Within DFT-r2SCAN, the H-decorated V_O near the interface between the (001) face of monoclinic HfO2 and amorphous SiO2 (2.0 Å from interface 1 on the amorphous SiO2 side) (remark: one site in one model; the passivant doesn't stay bonded at the defect; includes a wider rearrangement of the stack; not checked against measurements) is found to have a binding energy Eb referenced to an isolated H atom, positive for a bound state, with the defect charge unchanged at +2 of 0.49 eV and a binding energy (positive if bound) relative to a free H atom (Fermi level at the VBM of monoclinic HfO2) of 4.67 eV.
Within rev-vdW-DF2, Pd_Ti in Al3Ti(110) (Al-terminated, site depth 1.3 Å) is found to have a height of the palladium atom over the uppermost atoms of the pristine surface of -1.43 angstrom, a Pd displacement from the ideal lattice site of 0.18 angstrom, a d_min(Pd–Al) of 2.55 angstrom, a Bader charge on Pd of -1.66 e and a maximum atomic displacement d_max in the host of 0.13 angstrom.
Al(N(CH3)2)3 adsorbed on Al/Sc-terminated Al3Sc(111) precovered with 2.0 acac per nm² (2.03 nm² cell, acac: acetylacetonate) was studied in optB88-vdW//rev-vdW-DF2 (remark: the same calculation in rev-vdW-DF2 missed its lab check on clean surfaces; the layer rearranges into a higher form than its reference, and a lower one may exist), where its adsorption energy E_ads (negative = bound) equals -1.96 eV and its weakening of adsorption relative to the clean surface (positive if weaker) equals 0.17 eV.
The reaction In(OH)* + 2 F* → In vacancy + InF2(OH)(g) at a top In atom (originally bonded to 6 F) on (01-12)-oriented InF3 surface (surface unit cell of 1.17 nm²) was studied in ωB97M-V//r²SCAN+rVV10 (remark: not checked against measurements), where its desorption energy (E_des) of the etch product equals 5.06 eV.
Within DFT-PBEsol, Al0.75Sc0.25N (wurtzite), Hf content 6.25% of cation sites, compensating cation vacancies 2.08% of cation sites (Al32Sc12Hf3N48 SQS (one configuration), (0001) film strained biaxially by -2%, homogeneous +P to -P or reverse switching through the layered hexagonal structure) (remark: not checked against measurements) is found to have a barrier height for polarization switching of 274.4 meV per formula unit, an energy difference between the reversed and initial states at fixed dopant positions of 8.1 meV per formula unit and a spontaneous polarisation along c, taken as half the switched charge of 113.7 μC/cm2.
Mo at the Zr position (MoZr) in monoclinic O2Zr [P21/c, #14] (lowest-energy configuration for each charge state) was studied in DD-r²SCAN (remark: the supercell may bias an open shell's anisotropy; not checked against measurements), where its lowest principal elastic dipole moment at charge 0 (positive sign: defect expands the lattice) equals -6.2 eV, its intermediate principal elastic dipole component, charge 0 (sign convention: positive = expansive) equals -5.6 eV and its elastic dipole tensor, max. principal value (q = 0, > 0 for expansion) equals -2.7 eV.
an antiparallel bilayer of H-WTe2 on HfS2 with its upper layer shifted 5/12 of the cell's long diagonal from AbC CbC stacking (sites lettered from the bottom, anions in capitals, strained to a common lattice, AbC AcA is at 1/3) was studied in r²SCAN+rVV10 (remark: not checked against measurements; rough, as the gap is nearly or fully closed), where its energy relative to AbC AcA stacking equals 11.91 meV per unit cell, its d_int (distance between the layers' facing atomic planes) equals 3.339 angstrom and its electrostatic potential step Δφ across the slab (vacuum above minus below) equals 275.3 mV.
Within B3LYP-D4/C-PCM, the intermediate in the aqueous cleavage of the Si-C bond of Si(OH)F2-CH2SiH3 (a cluster model of SiC or SiCO) by OH⁻ with N(CH3)4⁺ (3 further explicit waters, etchant at 1 mol/L, its parts already together, associative path; at this point: adduct) is found to have a silicon–carbon separation along the bond to the leaving group of 1.876 angstrom.
Within PBEsol on r²SCAN+rVV10 geometries, an m-HfO2 (-111) slab in vacuum (P21/c, 6 cation layers) (bare, defects per 44 Å²: 2 Y on Hf and 1 V_O, dopant position: middle layers) (remark: not checked against measurements) is found to have a solution energy relative to bixbyite Y2O3 and monoclinic HfO2 of 0.768 eV per Y and an absolute change in vacuum-level offset upon doping of 0.47 eV.
Within DFT-PBEsol, a H–Se defect pair (H_i–Se_S) in molybdenite (MoS2) [P63/mmc, #194] (2H, expt. lattice constants, q = -1, Cs defect symmetry) is found to have a length of the defect's H-S bond of 1.503 angstrom.
Ni occupying Si sites at the (113) twin plane in C54 TiSi2 (1.4 solutes/nm², a < b < c setting) was studied in DFT-PBEsol (remark: not checked against measurements), where its lowest segregation energy relative to the same kind of site in bulk TiSi2 (negative if bound) equals -2.14 eV.
Within DD-PBE0, self-trapped holes (a peroxide at charge +2) in amorphous In-Ga-Zn oxide (In:Ga:Zn = 2:3:1) (Fermi level at the conduction band minimum, against the perfect film) (remark: a learned potential made the glass; not checked against measurements, and a related check on crystals missed) is found to have a spread (standard deviation) across sites of the defect formation energy for the Fermi level at the valence-band top, charge state +2 of 0.50 eV.
Within r²SCAN+rVV10, a free-standing (100) film of 6 cation layers cut from polar orthorhombic (Pca21) HfO2 (polar axis c, 1×2 cell, bare, doped with 1 Ti for Hf per 51 Å² cell, dopants in the outermost cation layer) (remark: not checked against measurements) is found to have a mean bond-vector displacement upon doping in cation plane 1 from the face nearest the dopants of 0.52 angstrom, a mean bond-vector displacement upon doping in cation plane 2 from the face nearest the dopants of 0.23 angstrom, a mean bond-vector displacement upon doping in cation plane 3 from the face nearest the dopants of 0.09 angstrom, a mean bond-vector displacement upon doping in cation plane 4 from the face nearest the dopants of 0.02 angstrom, a mean bond-vector displacement upon doping in cation plane 5 from the face nearest the dopants of 0.01 angstrom and a mean bond-vector displacement upon doping in cation plane 6 from the face nearest the dopants of 0.01 angstrom.
The reaction AsH2* → AsH* + H* (decomposition of an adsorbed fragment; the group's H moves to a surface Sb atom that is three or more bonds from its site, and its As atom bonds to a surface Ga atom that is two bonds from its site) at two bonded surface atoms (Ga-AsH2 and Sb-H) on otherwise clean GaSb(110) surface (surface cell area 1.58 nm²) was studied in r²SCAN+rVV10 (remark: not checked against measurements; the surface rearranged as it relaxed), where its reaction energy ΔE equals 1.38 eV and its ΔE to the best-site product found equals 0.35 eV.
Within ωB97M-V/SMD//B3LYP-D4, the conversion of S(O)2(OH)(OOH) and SiH2(OH)(SbH2) to H2SO4 and SiH2(OH)(OSbH2) in an aqueous medium (1 M in pure H2O, no dissociation, no explicit solvent waters) (remark: checked against only a few measurements) is found to have a free energy of reaction ΔGr (T = 25 °C) of -446.5 kJ/mol and a ΔE_rxn (electronic) of -450.8 kJ/mol.
Within r²SCAN on PBEsol geometries, randomly placed interstitial O atoms in AlNi3 [Pm-3m, #221] (2.9 defects per 100 lattice sites, initialized ferromagnetically) (remark: any ferromagnetism of this host is weak, and may not be real; this functional tends to overestimate metals' moments) is found to have a magnetic moment magnitude averaged over atoms of 0.25 Bohr magnetons and a largest local magnetic moment magnitude of 0.60 Bohr magnetons.